[GGA-PBEsol] spinel cadmium thioindate: lowest optical phonon at the zone centre (negative if imaginary) = 46.35 cm⁻¹, birefringence (extraordinary less ordinary index) = 0.000
[Tersoff (force field)] monoclinic GeSi3 (space group P2/m), (100)-plane biaxial strain: -1.6%: lowest optical phonon at the zone centre (negative if imaginary) = 136.9 cm⁻¹
[GGA-PBE] alpha-nickel sulphide (space group P63/mmc), shear strain of +1.2% between the [11-20] and [1-100] directions: lowest optical phonon at the zone centre (negative if imaginary) = 81.89 cm⁻¹
[SevenNet-l3i5 (machine-learned potential)] orthorhombic In5AlAs4N2 (space group Pmm2): lowest optical phonon at the zone centre (negative if imaginary) = 34.81 cm⁻¹
[MACE-MPA-0 (machine-learned potential)] orthorhombic Sr2RhO2S2 (space group Imm2) (remark: doubtful: it relaxed to a cell whose proportions differ from the given one's by over 8%): lowest optical phonon at the zone centre (negative if imaginary) = -60.88 cm⁻¹
[GGA-PBE] cubic Rb4Br3Cl (space group Pm-3m): lowest optical phonon at the zone centre (negative if imaginary) = 33.54 cm⁻¹
[PET-MAD-S 1.6+D3(BJ) (machine-learned potential)] orthorhombic Sc3AlN4 (space group Cmmm): lowest optical phonon at the zone centre (negative if imaginary) = 197.1 cm⁻¹
[GFN1-xTB (tight binding)] monoclinic WZrS2Se2 (space group Pm) (remark: doubtful: it relaxed to a cell whose proportions differ from the given one's by over 8%): lowest optical phonon at the zone centre (negative if imaginary) = 18.90 cm⁻¹
[GGA-PBEsol] tetragonal Zn4TeSe2S (space group P-42m): lowest optical phonon at the zone centre (negative if imaginary) = 67.74 cm⁻¹
[GGA-PBEsol] cubic Cs2HfI6 (cesium hexaiodohafnate) (space group Fm-3m): lowest optical phonon at the zone centre (negative if imaginary) = 14.37 cm⁻¹, mean electronic relative permittivity = 4.508, long-wavelength refractive index (mean over directions) = 2.123, birefringence (extraordinary less ordinary index) = 0.000
[PET-OMat-S (machine-learned potential)] tetragonal Cd2Co3O5 (space group I-4m2): lowest optical phonon at the zone centre (negative if imaginary) = 49.30 cm⁻¹
[PBE+D3(BJ)-ATM] hexagonal GaN (gallium mononitride) (space group P63/mmc): lowest optical phonon at the zone centre (negative if imaginary) = -354.6 cm⁻¹, mean electronic relative permittivity = 6.550, long-wavelength refractive index (mean over directions) = 2.559; vs experimental value: GaN (P63mc): electronic permittivity 5.3, refractive index 2.33
[MACE-MPA-0 (machine-learned potential)] Mg3ZnO4 (space group Cmmm): lowest optical phonon at the zone centre (negative if imaginary) = 143.0 cm⁻¹
[PET-OMAD-S (machine-learned potential)] CuAl (space group P-6m2), -2.25% uniaxial strain along [0001], other dimensions held: lowest optical phonon at the zone centre (negative if imaginary) = 180.9 cm⁻¹
[PET-OMAD-S (machine-learned potential)] vacancy-ordered double perovskite dicesium tin hexaiodide: lowest optical phonon at the zone centre (negative if imaginary) = 13.64 cm⁻¹
[SevenNet-l3i5 (machine-learned potential)] HfSi3N4 (space group P4/mmm) (remark: doubtful: it relaxed to a cell whose proportions differ from the given one's by over 8%): lowest optical phonon at the zone centre (negative if imaginary) = -428.6 cm⁻¹